Simulation summary

TiRu2O6 (P42/mnm), no spin by r²SCAN+U → modulus of elasticity in shear 96.1 GPa, Young's modulus (Y) 258 GPa
InTi2Se4 (Fd-3m) by r2SCAN → modulus of elasticity in shear 23 GPa, Young's modulus (Y) 62 GPa
CaReO3 (R-3c) by r2SCAN → volume per atom 12 Å3/atom
Na<sub>2</sub>FeAlMo<sub>2</sub>O<sub>10</sub> (P1) by r²SCAN+U → net spin moment 0.0 Bohr magnetons per atom